crystal, case, functional, remark, electronic energy of the sixth transition state relative to the separated reactants (Si-O breaks) [kJ/mol]
Si-Si bond oxidation of SiF3-SiF3 (silicon cluster model) by H2O2 in aqueous solution, "stepwise oxidation mechanism, 3 additional explicit waters, etchant concentration 1 mol/L", ωB97M-V/SMD//B3LYP-D4, "this method missed its lab check; no saddle was found, so a constrained structure stands in for it", -57.5